Simulation summary

hybrid DFT (HSE06) run on La2PoSSe (Cm) (remark: doubtful: it includes the strain energy of another functional's geometry) finished: energy relative to the composition-weighted average of La2S2Po and La2Se2Po in their P-3m1 forms = 14.32 meV per atom